Computed values

formula & system & functional & remark & principal value of A(¹⁹F) with the smallest magnitude [MHz] & middle-magnitude ¹⁹F HFC tensor principal component [MHz] & largest-magnitude principal value of the ¹⁹F hyperfine tensor [MHz] & core-polarization contribution to the isotropic ¹⁹F hyperfine constant [MHz] \\
\hline
4H-silicon carbide & F at the C position next to Ti at the Si position, 4H polytype, charge 0, spin 1/2, on the hexagonal site of Si and the quasi-cubic site of C, about Cs symmetry, nucleus: F with 1 Si at 1.62 Å and 1 Ti at 2.02 Å, part of the defect, 2.02 Å from the atom with the most spin & HSE & in a test radical the isotropic part was over 25% off the all-electron value & -18.0 & -32.1 & 167 & -44.9 \\